| Formula | Symmetry | System | Theory | Remark | Substitutional energy [eV] |
|---|---|---|---|---|---|
| Cu6ZnGa | P-6m2 | Au_Cu defect (site 1 of 2), 1 in every 18 substituted | HSE06 | - | -0.13 |
| MgBeSi2As4 | I-4 | Sn substituting for Si (site 2 of 2), 1 in 16 | r2SCAN | - | 0.02 |
| La2PdAu3Ge4 | P4mm | In substituting for Au (5-fold site), 1 in 12 | r2SCAN | - | 0.87 |
| Sc2Hf3N4 | P-3m1 | W_Hf defect (3-fold site), 1 in every 12 substituted | PET-MAD-S 1.6 (machine-learned potential) | - | 1.72 |
| LiLaC2N4 | P21/m | Na substituting for Li, 1 in 4 | MACE-MPA-0 (machine-learned potential) | - | 0.67 |
| YSc4Ir5 | P4/mmm | Hf_Sc defect (8-fold site), 1 in every 16 substituted | SOGGA11 | - | -0.28 |
| GaAlAsSb | R3m | Pb_Ga defect (next to 4 As), 1 in every 8 substituted | LDA | doubtful: it includes the strain energy of another functional's geometry | 1.18 |
| Zn5STe4 | Cm | Ga_Zn defect (next to 4 Te), 1 in every 25 substituted | PBEsol | doubtful | 1.09 |
| LaInOSe2 | Aem2 | Y_La defect, 1 in every 8 substituted | rev-vdW-DF2 | doubtful: it includes the strain energy of another functional's geometry | 0.08 |
| MgPd3In3 | R-3m | Ga_In defect, 1 in every 12 substituted | PET-OMat-S (machine-learned potential) | - | -0.02 |
| Co2ZrSi2 | I4/mmm | In substituting for Si, 1 in 10 | optB88-vdW | doubtful: it includes the strain energy of another functional's geometry | 2.83 |
| Ca2Pt4Zn3Sn | P-4m2 | Al_Zn defect (5-fold site), 1 in every 12 substituted | PET-OMAD-S (machine-learned potential) | - | -1.13 |
| Ti4CuAl5 | P3m1 | Zn_Al defect (site 4 of 5), 1 in every 20 substituted | BEEF-vdW | - | 0.44 |
| L12 TiPt3 | Pm-3m | Re substituting for Pt, 1 in 24 | PBEsol | doubtful | 0.76 |
| Mg14MnBi | P-6m2 | Ca substituting for Mg (next to 2 Bi and 10 Mg), 1 in 42 | r2SCAN | - | -0.32 |
| BaAgTeF | P4/nmm | Li substituting for Ag, 1 in 8 | WC | doubtful: it includes the strain energy of another functional's geometry | -1.61 |
| BaZrAs2O8 | C2/m | Ge_As defect, 1 in every 8 substituted | LDA | doubtful: it includes the strain energy of another functional's geometry | 0.75 |
| FeSi2 (iron disilicide) | Cmce | Be_Si defect (site 2 of 2), 1 in every 16 substituted | BEEF-vdW | doubtful: it includes the strain energy of another functional's geometry | 1.27 |
| Sc8Ru2Al | Cm | Zr_Sc defect (5-fold site), 1 in every 24 substituted | PET-OMat-S (machine-learned potential) | - | 0.40 |
| delafossite AgInO2 | R-3m | Au substituting for In, 1 in 7 | r2SCAN | doubtful | 5.42 |
| Cr3Ta2NbC6 | P3m1 | Cl_C defect (site 5 of 6), 1 in every 24 substituted | PET-OMat-S (machine-learned potential) | - | 1.38 |
| MgZnO2 | Pmma | Ga_Zn defect (site 1 of 2), 1 in every 8 substituted | PET-MAD-S 1.6 (machine-learned potential) | - | 0.76 |
| MoSi2-type Ti2Pd | - | Na_Ti defect, 1 in every 18 substituted | BEEF-vdW | doubtful | 2.57 |
| CrVO4-type thallic phosphate | - | In_Tl defect, 1 in every 6 substituted | BLYP | doubtful: it includes the strain energy of another functional's geometry | -2.66 |
| ZrRhNiIn | F-43m | Ag_In defect, 1 in every 8 substituted | r2SCAN | - | 1.12 |
| Sb2S2Se | C2/m | As substituting for S (3-fold site), 1 in 12 | MS1 | doubtful: it includes the strain energy of another functional's geometry | 1.32 |
| InGa2AlP4 | P3m1 | Sn_In defect, 1 in every 4 substituted | optB88-vdW | doubtful: it includes the strain energy of another functional's geometry | 1.11 |
| YPd3S4 | Pm-3n | Br substituting for S, 1 in 16 | r2SCAN | - | 0.87 |
| Hf2ZrSn2Se10 | P-1 | Sb_Se defect (next to 1 Hf and 2 Sn), 1 in every 20 substituted | r²SCAN+D3(BJ) | - | 1.51 |
| TiNbSi2As2 | P4mm | Mo_Ti defect, 1 in every 4 substituted | PBEsol | - | 0.83 |
| Mo2Cr3Fe | R-3m | vanadium dopant on a molybdenum site, 1 in every 8 substituted | r2SCAN | - | -0.13 |
| rhombohedral arsenic(III) telluride | - | Si_As defect, 1 in every 14 substituted | HSE06+D3(BJ) | - | 0.20 |